Calculated properties

According to PBEsol, the PZT 50/50 (010) surface (Amm2, no. 38) (t_film = 16.0 Å) has an avg. NN distance rNN of 2.029 Å, a z_max − z_min of the slab's atomic positions of 15.63 Å and a minimum distance between any two atoms of 1.764 Å.
At the PBEsol level, a (10-10)-oriented slab of zinc(II) selenide (~10 Å thick, outermost Se replaced by O) shows an avg. NN distance rNN of 2.188 Å, an out-of-plane distance between the outermost atoms of 6.521 Å and a separation between a replacement atom and the closest atom in the rest of the thin film of 1.861 Å.
At the PBEsol level, the LiSbF2Br2 (100) surface (Pmn2_1, no. 31) (t_film = 7.8 Å) shows an avg. NN distance rNN of 2.196 Å, a z_max − z_min of the slab's atomic positions of 6.938 Å and a minimum distance between any two atoms of 1.843 Å.
According to PBEsol, the (11-20) surface of ScAlCTe (R3m) (7.6 Å film) has an avg. NN distance rNN of 2.112 Å, a z_max − z_min of the slab's atomic positions of 6.797 Å and a minimum distance between any two atoms of 1.847 Å.
At the PBEsol level, the fluorite-type cobalt disilicide (111) surface (t_film = 9.2 Å) shows an avg. NN distance rNN of 2.288 Å, a z_max − z_min of the slab's atomic positions of 7.598 Å and a minimum distance between any two atoms of 2.273 Å.
According to PBEsol, the (110) surface of TiNbCN (P4/mmm) (8.7 Å film) has an avg. NN distance rNN of 2.075 Å, a z_max − z_min of the slab's atomic positions of 6.737 Å and a minimum distance between any two atoms of 1.980 Å.
At the PBEsol level, a (100)-oriented slab of ordered Sn0.5Ge0.5O2 (~10 Å slab cut parallel to {110} of the tetragonal parent structure, with Se occupying the outermost O sites) shows an avg. NN distance rNN of 2.017 Å, an out-of-plane distance between the outermost atoms of 10.95 Å and a separation between a replacement atom and the closest atom in the rest of the thin film of 2.627 Å.
At the PBEsol level, a two-dimensional structure of Ba4Zr3SnP4Cl4 shows an avg. NN distance rNN of 2.748 Å, an out-of-plane distance between the outermost atoms of 4.958 Å, a lattice constant a of 8.339 Å, an average nearest-neighbor distance around Sn (CN = 3) of 2.715 Å and an average nearest-neighbor distance around Zr (CN = 3) of 2.557 Å.
At the PBEsol level, the ordered Ta0.5Nb0.5Al3 (010) surface (C2/m, no. 12) (t_film = 3.8 Å) shows an avg. NN distance rNN of 2.648 Å, a z_max − z_min of the slab's atomic positions of 1.922 Å and a minimum distance between any two atoms of 2.618 Å.
According to PBE, the Ru2PtNi (110) surface (P4mm, no. 99) (t_film = 9.5 Å) has an avg. NN distance rNN of 2.558 Å, a z_max − z_min of the slab's atomic positions of 7.639 Å and a minimum distance between any two atoms of 2.505 Å.
According to PBE, the (001) surface of TaB (Fm-3m) (4.6 Å film) has an avg. NN distance rNN of 2.314 Å, a z_max − z_min of the slab's atomic positions of 2.577 Å and a minimum distance between any two atoms of 2.314 Å.
According to r²SCAN, the ordered Hf0.5Zr0.5S2 (100) surface (I-4m2, no. 119) (t_film = 10.1 Å) has an avg. NN distance rNN of 2.433 Å, a z_max − z_min of the slab's atomic positions of 8.233 Å and a minimum distance between any two atoms of 2.349 Å.
At the PBEsol level, the IrRh2Al3 (001) surface (C2/m, no. 12) (t_film = 6.3 Å) shows an avg. NN distance rNN of 2.543 Å, a z_max − z_min of the slab's atomic positions of 4.327 Å and a minimum distance between any two atoms of 2.507 Å.
According to PBE, the KNiS2 (001) surface (C2/c, no. 15) (t_film = 5.1 Å) has an avg. NN distance rNN of 2.357 Å, a z_max − z_min of the slab's atomic positions of 3.434 Å and a minimum distance between any two atoms of 2.051 Å.
According to PBE, the delafossite PdCoO2 (11-20) surface (R-3m, no. 166) (t_film = 8.6 Å) has an avg. NN distance rNN of 1.906 Å, a z_max − z_min of the slab's atomic positions of 7.125 Å and a minimum distance between any two atoms of 1.847 Å.
At the PBEsol level, the L12 AuTi3 (111) surface (t_film = 11.6 Å) shows an avg. NN distance rNN of 2.811 Å, a z_max − z_min of the slab's atomic positions of 9.247 Å and a minimum distance between any two atoms of 2.800 Å.